Computed values

- bare W(110), reaction Hf(MeCp)2Me(OMe) → Hf(MeCp)2(OMe)* + Me* (Hf(MeCp)2Me(OMe) = methoxo(methyl)bis(methylcyclopentadienyl)hafnium) at a full inhibitor layer of pyridine (bound by pyridine → C5H4N* + ½ H2; 4.7 per nm²), 1.48 nm² cell, gas at 10 Pa: transition-state theory on optB88-vdW//r2SCAN+rVV10 (remark: not checked against measurements; from a constrained structure, not a true saddle; with estimated vibrations) log10[k(250 °C)/s⁻¹] for the adsorbed precursor state reacting -35.5
- amorphous Al₂O₃ with 7.2 OH/nm², reaction O-H* + MoOCl4 → O-MoOCl3* + HCl at a full inhibitor layer of butylphosphonic acid (bound by BuPO3H2 + OH* → PC4H10O3* + H2O; 5.4 per nm²), less one molecule per cell,, A = 1.11 nm², P = 10 Pa: transition-state theory on HSE06-D3(BJ)//r2SCAN+rVV10 (remark: not checked against measurements; from a constrained structure, not a true saddle; one patch of a glass that a learned potential made; the reference layer relaxed to a lower form; the slab has a lower form; the true top may be higher; with estimated vibrations) log10[k(400 °C)/s⁻¹] for the adsorbed precursor state reacting -2.2
- a-Si₃N₄ surface bearing 4.3 NH₂ groups and 4.3 NH groups per nm², reaction N-H* + SiH2(NEt2)2 → N-SiH(NEt2)2* + H2 (SiH2(NEt2)2 = bis(diethylamino)silane), A = 2.33 nm², P = 10 Pa: transition-state theory on ωB97M-V//r2SCAN+rVV10 (remark: r2SCAN+rVV10 missed its lab check on sticking probabilities; its edge-sharing tetrahedra may be unusually reactive; one patch of a glass that a learned potential made; the slab has a lower form; with estimated vibrations) log10[k(250 °C)/s⁻¹] for the adsorbed precursor state reacting -2.8
- AlN(0001) with three NH₂ and one NH₃ per four surface Al atoms, reaction N-H* + MoCp2H2 → N-MoH(C5H5)2* + H2 (MoCp2H2 = bis(cyclopentadienyl)dihydridomolybdenum), A = 1.00 nm², P = 10 Pa: transition-state theory on HSE06-D3(BJ)//r2SCAN+rVV10 (remark: r2SCAN+rVV10 missed its lab check on sticking probabilities; a higher saddle may lie on the way; an upper limit; the polar slab has an unscreened field; with estimated vibrations) log10[k(250 °C)/s⁻¹] for the adsorbed precursor state reacting -23.6
- amorphous SiO₂ with a methylated surface, used as a model of SiOCH, having 2.8 Si-CH₃ and 1.4 OH per square nanometer, reaction [CH2O3S]H* + RuO4 → [CH2O3S]ORuO2(OH)* at a full inhibitor layer of methanesulfonic acid (bound by MeSO3H + OH* → CH3SO3* + H2O; 0.7 per nm²), A = 1.45 nm², P = 10 Pa: transition-state theory on ωB97M-V//r2SCAN+rVV10 (remark: not checked against measurements; an unconfirmed saddle; its electronic state is in doubt; one patch of a glass that a learned potential made; the slab may have a lower form; with estimated vibrations) log10[k(250 °C)/s⁻¹] for the adsorbed precursor state reacting -3.3
- amorphous Ta2O5 with 4.7 OH per nm², reaction O-H* + Ru(tmm)(CO)3 → O-Ru(CO)3(tmm·H)* (Ru(tmm)(CO)3 = tricarbonyl(trimethylenemethane)ruthenium) at a full inhibitor layer of (dimethylamino)trimethylsilane (bound by SiMe3(NMe2) + H* → SiC3H9* + C2H7N; 3.9 per nm²), 1.27 nm² cell, gas at 10 Pa: transition-state theory on HSE06-D3(BJ)//r2SCAN+rVV10 (remark: not checked against measurements; a structure isn't fully relaxed; from a constrained structure, not a true saddle; one patch of a glass that a learned potential made; the slab has a lower form; with estimated vibrations) log10[k(250 °C)/s⁻¹] for the adsorbed precursor state reacting -48.4
- clean Ru(0001), reaction [C4H11O3P]* + Ru(tmm)(CO)3 → [C4H11O3P]Ru(tmm)(CO)2* + CO (Ru(tmm)(CO)3 = tricarbonyl(trimethylenemethane)ruthenium) at a full inhibitor layer of butylphosphonic acid (bound by BuPO3H2 → PC4H10O3* + ½ H2; 5.7 per nm²), A = 1.57 nm², P = 10 Pa: transition-state theory on rev-vdW-DF2//r2SCAN+rVV10 (remark: not checked against measurements; from a constrained structure, not a true saddle; the reference layer relaxed to a lower form; with estimated vibrations) log10[k(250 °C)/s⁻¹] for the adsorbed precursor state reacting -51.9
- amorphous HfO₂ with 6.7 OH/nm², reaction O-H* + Hf(MeCp)2Me2 → O-Hf(MeCp)2Me* + CH4 (Hf(MeCp)2Me2 = dimethylbis(methylcyclopentadienyl)hafnium) at a full inhibitor layer of butanethiol (bound by BuSH + OH* → C4H9S* + H2O; 3.3 per nm²), A = 1.19 nm², P = 10 Pa: transition-state theory on ωB97M-V//r2SCAN+rVV10 (remark: not checked against measurements; a surface atom is drawn up, over an unknown barrier; an unconfirmed saddle; one patch of a glass that a learned potential made; with estimated vibrations) log10[k(250 °C)/s⁻¹] for the adsorbed precursor state reacting -10.8
- clean Co(0001), reaction Ru(tmm)(CO)3 → C7H5O3Ru* + H* (by C-H scission; Ru(tmm)(CO)3 = tricarbonyl(trimethylenemethane)ruthenium) at a full inhibitor layer of (dimethylamino)trimethylsilane (bound by SiMe3(NMe2) → SiC5H14N* + ½ H2; 2.0 per nm²), A = 1.47 nm², P = 10 Pa: transition-state theory on optB88-vdW//r2SCAN+rVV10 (remark: not checked against measurements; from a constrained structure, not a true saddle; the inhibitors move aside, over an unknown barrier; the top may be a constrained point on the way into the layer; with estimated vibrations) log10[k(250 °C)/s⁻¹] for the adsorbed precursor state reacting 5.1
- amorphous WO₃ with 4.1 OH/nm² (model of the native oxide on W), reaction MoO2Br2 → MoO2Br* + Br*, A = 1.46 nm², P = 10 Pa: transition-state theory on rev-vdW-DF2//r2SCAN+rVV10 (remark: this method missed its lab check on sticking probabilities; a lower path may exist; a structure isn't fully relaxed; one patch of a glass that a learned potential made; the saddle may be that of another motion; with estimated vibrations) log10[k(250 °C)/s⁻¹] for the adsorbed precursor state reacting 9.5
- pristine TiN(100), reaction Ru(dmbd)(CO)3 → RuC9H10O3* (in which its C bonds to the surface's N; Ru(dmbd)(CO)3 = tricarbonyl(2,3-dimethylbutadiene)ruthenium), A = 1.16 nm², P = 10 Pa: transition-state theory on rev-vdW-DF2//r2SCAN+rVV10 (remark: this method missed its lab check on sticking probabilities) log10[k(250 °C)/s⁻¹] for the adsorbed precursor state reacting 7.0
- amorphous TiO₂ with 4.1 OH/nm², reaction O-H* + Ru(EtCp)2 → O-Ru(EtCp)* + EtCpH (Ru(EtCp)2 = bis(ethylcyclopentadienyl)ruthenium) at a full inhibitor layer of butanethiol (bound by BuSH + OH* → C4H9S* + H2O; 2.7 per nm²), less one molecule per cell,, A = 1.46 nm², P = 10 Pa: transition-state theory on optB88-vdW//r2SCAN+rVV10 (remark: not checked against measurements; one patch of a glass that a learned potential made; with estimated vibrations) log10[k(250 °C)/s⁻¹] for the adsorbed precursor state reacting -6.0
- clean Mo(110), reaction SiH2(NEt2)2 → SiH(NEt2)2* + H* (SiH2(NEt2)2 = bis(diethylamino)silane) at a full inhibitor layer of aniline (bound by aniline → C6H6N* + ½ H2; 2.6 per nm²), A = 1.54 nm², P = 10 Pa: transition-state theory on rev-vdW-DF2//r2SCAN+rVV10 (remark: not checked against measurements; with estimated vibrations) log10[k(250 °C)/s⁻¹] for the adsorbed precursor state reacting -4.0
- Si(100)-(2×1), with one H on each dimer atom, reaction MoCl5 → MoCl4* + Cl* (opening one of the surface's Si-Si bonds), 1.18 nm² cell, gas at 10 Pa: transition-state theory on optB88-vdW//r2SCAN+rVV10 (remark: r2SCAN+rVV10 missed its lab check on sticking probabilities; a lower path may exist; with estimated vibrations) log10[k(250 °C)/s⁻¹] for the adsorbed precursor state reacting 0.0
- Cu₂O(100) with 5.6×10¹⁴ cm⁻² bridging OH (copper native oxide model), reaction Hf(NMe2)4 → Hf(NMe2)3* + NMe2* (Hf(NMe2)4 = tetrakis(dimethylamido)hafnium) at a full inhibitor layer of butylphosphonic acid (bound by BuPO3H2 + OH* → PC4H10O3* + H2O; 5.6 per nm²), less one molecule per cell,, A = 1.43 nm², P = 10 Pa: transition-state theory on rev-vdW-DF2//r2SCAN+rVV10 (remark: not checked against measurements; from a constrained structure, not a true saddle; the reference layer relaxed to a lower form; with estimated vibrations) log10[k(250 °C)/s⁻¹] for the adsorbed precursor state reacting -68.9
- bare Cu(111), reaction [C5H4N]* + Hf(NEtMe)4 → NEtMe* + [C5H4N]Hf(NEtMe)3* (Hf(NEtMe)4 = tetrakis(ethylmethylamido)hafnium) at a full inhibitor layer of pyridine (bound by pyridine → C5H4N* + ½ H2; 4.7 per nm²), less one molecule per cell,, 1.48 nm² cell, gas at 10 Pa: transition-state theory on optB88-vdW//r2SCAN+rVV10 (remark: not checked against measurements; a surface atom is drawn up, over an unknown barrier; from a constrained structure, not a true saddle; with estimated vibrations) log10[k(250 °C)/s⁻¹] for the adsorbed precursor state reacting -13.0